compound, case, method, remark, C-13 A_iso for the atom with the most unpaired spin in the -1 charge state [MHz]
interstitial C near the interface of SiO2 on 4H-SiC(11-20), "0.9 Å into the amorphous SiO2 from interface 1, bonded to 1 C + 2 Si at charge +2, bonded to 1 C + 2 Si at charge -2", hybrid DFT (HSE06), one site in one model; the defect moves or rebonds away from this site; this method missed its lab check, 84.3